| formula | space group | system | theory | remark | result |
|---|---|---|---|---|---|
| an O vacancy near the interface of HfO2/SiO2 on Si(001) (model 2) | - | 0.3 Å into the amorphous HfO2 from interface 3, the second interface of SiO2 with HfO2, at a site bonded to 3 Hf, Fermi level at the VBM of Si, against O2 molecules | HISS | one site in one model; not checked against measurements | ΔH_f (q = +1) 6.16 eV; ΔH_f (q = 0) 7.02 eV |
| alpha-aluminium oxide | No. 167 | point defect Ir_Al, charge -2, spin 1, about C3 symmetry, nucleus: Al with 6 O at 1.91 to 1.93 Å, 2.7 Å from the atom with the most spin | r2SCAN on HSE06 geometries | this charge is never the stable one; the isotropic part lacks core polarization | a_iso(²⁷Al) -3.33 MHz; ²⁷Al dipolar hyperfine coupling b (A_∥ = a_iso + 2b) 0.70 MHz |